Relaxed structures from a DFT study of the ligand transfer F* + BCl3 → Cl* + BFCl2, which hands Cl to a top In atom (originally bonded to 3 O and 3 F) on fluorinated bixbyite In2O3(111), with 3.4 F per nm²

They can include metastable forms and reference structures, such as a clean host or a free molecule. Learned potentials proposed many of the starting structures, and made any amorphous part.

A slab (BCl3F12In48O66), relaxed in r2SCAN+rVV10 with the first 43 atoms held:
130
Lattice="14.3236 0 0 -7.1618 12.4046 0 0 0 25" pbc="T T F"
F 4.151 0.143 6.001
F 12.12 3.526 6
F 5.206 8.733 6
F -0.077 6.39 6.285
F 1.662 9.144 6.285
F -1.592 9.274 6.285
O 3.451 6.006 6.653
O -3.689 6.41 6.653
O 0.23 12.391 6.653
O 8.844 3.03 6.839
O 5.36 3.228 6.839
O 7.274 6.145 6.839
O 10.521 0.148 6.889
O 2.026 3.216 6.889
O 8.93 9.039 6.889
In -1.907 5.341 7.19
In 3.485 8.084 7.189
In -1.586 11.382 7.19
In 3.672 1.929 7.34
In 7.034 1.99 7.258
In 10.812 2.217 7.339
In 9.079 5.097 7.258
In 5.366 5.315 7.258
In 6.993 8.256 7.339
In -0.003 8.269 7.433
In 1.715 5.209 7.535
In -3.512 8.311 7.536
In 1.789 11.287 7.535
In 0.351 2.24 7.654
In -5.401 10.977 7.654
In 5.042 11.591 7.654
O 1.878 0.639 7.798
O 12.827 1.309 7.797
O 6.772 10.455 7.797
O -0.246 4.362 8.107
O 3.502 10.012 8.106
O -3.265 10.432 8.107
O 5.278 0.785 8.201
O 11.001 4.179 8.202
O 5.2 7.438 8.201
O -1.668 7.31 8.318
O 1.661 7.307 8.317
O -0.001 10.191 8.318
O 7.307 2.264 9.319
O 5.437 4.959 9.333
O 8.721 5.217 9.326
O 10.548 1.839 9.524
O 3.473 2.345 9.531
O 7.436 8.224 9.541
O 1.949 4.887 9.707
O -3.91 8.284 9.7
O 1.97 11.635 9.713
O 0.288 2.019 9.83
O -5.565 11.134 9.829
O 5.247 11.636 9.842
In 2.057 0.864 10.138
In 6.878 10.188 10.145
In 5.405 1.295 10.202
In 12.53 1.346 10.158
In 10.491 4.054 10.206
In 5.56 7.061 10.215
In -0.004 4.148 10.302
In -3.58 10.327 10.304
In 3.562 10.33 10.334
In 8.748 1.21 10.444
In 7.156 4.142 10.361
In 3.824 4.215 10.474
In 1.812 6.928 10.485
In 8.905 6.988 10.462
In -2.044 7.395 10.477
In 0.26 10.501 10.472
O -0.263 6.266 10.809
O 1.907 9.022 10.835
O -1.613 9.527 10.774
O -1.938 3.387 10.916
O -3.271 12.371 10.924
O 5.175 9.035 10.963
O 6.867 0.076 11.1
O 10.858 5.933 11.125
O 3.779 6.425 11.198
O 5.587 3.05 11.366
O 8.878 3.334 11.371
O 7.013 6.042 11.364
O 12.63 0.932 12.303
O 1.658 0.96 12.277
O 7.17 10.507 12.296
O 9.124 0.836 12.429
O 0.239 3.919 12.457
O 3.305 4.033 12.469
O 9.05 7.475 12.463
O -3.882 10.2 12.492
O 3.624 10.605 12.603
O 0.333 10.277 12.736
O -1.829 7.626 12.832
O 1.559 6.98 12.853
In -0.297 6.019 13.003
In 2.025 9.121 13.045
In -1.767 9.691 12.97
In -1.716 3.07 13.081
In 5.421 9.434 13.086
In -3.665 12.333 13.097
In 0.016 0.03 13.163
In 7.305 0.033 13.305
In -3.649 6.349 13.321
In 1.86 2.87 13.414
In 5.236 3.126 13.449
In 3.458 5.93 13.385
In 7.29 6.264 13.444
In 8.768 9.289 13.441
In 10.786 0.209 13.478
In 8.95 2.974 13.45
O -1.995 5.062 13.748
O 5.477 5.196 13.806
O -1.79 11.625 13.751
O 7.055 2.122 13.855
O 8.976 5.062 13.869
O 3.894 8.086 13.916
O 3.66 1.822 13.995
O 10.873 2.295 13.979
O 6.934 8.293 13.969
F 0.048 1.926 14.308
F -5.492 11.416 14.295
F 1.9 4.652 14.565
F -4.111 8.154 14.632
F 1.861 12.065 14.66
Cl 5.54 11.573 14.939
B 3.725 8.173 15.337
Cl 1.87 9.027 15.567
F 4.575 8.988 15.982
Cl 3.598 6.493 16.101

A slab (BCl3F12In48O66), relaxed in r2SCAN+rVV10 with the first 43 atoms held:
130
Lattice="14.3236 0 0 -7.1618 12.4046 0 0 0 25" pbc="T T F"
F 4.151 0.143 6.001
F 12.12 3.526 6
F 5.206 8.733 6
F -0.077 6.39 6.285
F 1.662 9.144 6.285
F -1.592 9.274 6.285
O 3.451 6.006 6.653
O -3.689 6.41 6.653
O 0.23 12.391 6.653
O 8.844 3.03 6.839
O 5.36 3.228 6.839
O 7.274 6.145 6.839
O 10.521 0.148 6.889
O 2.026 3.216 6.889
O 8.93 9.039 6.889
In -1.907 5.341 7.19
In 3.485 8.084 7.189
In -1.586 11.382 7.19
In 3.672 1.929 7.34
In 7.034 1.99 7.258
In 10.812 2.217 7.339
In 9.079 5.097 7.258
In 5.366 5.315 7.258
In 6.993 8.256 7.339
In -0.003 8.269 7.433
In 1.715 5.209 7.535
In -3.512 8.311 7.536
In 1.789 11.287 7.535
In 0.351 2.24 7.654
In -5.401 10.977 7.654
In 5.042 11.591 7.654
O 1.878 0.639 7.798
O 12.827 1.309 7.797
O 6.772 10.455 7.797
O -0.246 4.362 8.107
O 3.502 10.012 8.106
O -3.265 10.432 8.107
O 5.278 0.785 8.201
O 11.001 4.179 8.202
O 5.2 7.438 8.201
O -1.668 7.31 8.318
O 1.661 7.307 8.317
O -0.001 10.191 8.318
O 7.332 2.224 9.337
O 5.448 4.942 9.32
O 8.718 5.187 9.329
O 3.474 2.337 9.525
O 7.444 8.215 9.524
O 10.553 1.844 9.562
O 1.931 4.87 9.702
O -3.916 8.287 9.692
O 1.977 11.652 9.726
O 0.276 2.012 9.842
O -5.559 11.138 9.827
O 5.266 11.653 9.847
In 2.063 0.866 10.143
In 6.887 10.178 10.148
In 5.433 1.281 10.209
In 12.527 1.339 10.197
In 10.494 4.035 10.219
In 5.561 7.053 10.201
In -0.004 4.135 10.307
In -3.582 10.331 10.301
In 3.576 10.332 10.311
In 7.158 4.12 10.36
In 8.897 6.974 10.441
In 8.771 1.202 10.532
In 3.82 4.212 10.45
In 1.783 6.92 10.468
In -2.066 7.397 10.458
In 0.275 10.481 10.472
O -0.298 6.246 10.773
O 1.906 9.02 10.783
O -1.61 9.535 10.765
O 5.183 9.029 10.92
O -3.249 12.375 10.929
O -1.924 3.37 10.973
O 6.909 0.056 11.148
O 10.84 5.926 11.097
O 3.758 6.414 11.12
O 5.581 3.048 11.358
O 8.876 3.314 11.411
O 6.994 6.027 11.361
O 1.652 0.962 12.27
O 7.161 10.48 12.282
O 12.581 0.951 12.419
O 9.035 7.501 12.422
O 0.284 3.95 12.506
O 3.319 4.07 12.451
O -3.891 10.208 12.482
O 3.637 10.648 12.511
O 9.149 0.91 12.588
O 1.481 6.976 12.816
O -1.884 7.626 12.796
O 0.348 10.182 12.774
In -0.357 6.053 12.958
In 2.096 9.091 12.978
In -1.787 9.679 12.957
In -1.618 3.077 13.132
In 5.364 9.332 13.081
In -3.672 12.337 13.096
In -7.14 12.398 13.158
In 3.487 6.04 13.318
In 10.635 6.355 13.287
In 0.133 12.387 13.333
In 1.901 2.921 13.448
In 5.182 3.164 13.438
In 7.261 6.284 13.439
In 8.747 9.295 13.422
In 8.798 3.007 13.517
In 10.782 0.089 13.557
O -2.03 5.065 13.683
O 3.773 8.11 13.739
O 6.939 2.069 13.818
O 8.944 5.094 13.808
O -1.799 11.597 13.755
O 5.45 5.23 13.853
O 3.639 1.826 14.004
O 6.937 8.281 13.988
O 10.881 2.391 14.093
F 0.106 1.899 14.298
F -5.484 11.415 14.292
F 2.193 4.757 14.635
F -4.127 8.151 14.607
F 1.841 11.678 14.572
Cl 5.606 11.302 14.905
B 10.889 2.262 15.534
F 10.912 0.878 15.813
Cl 9.202 2.89 16.179
Cl 12.306 3.112 16.324
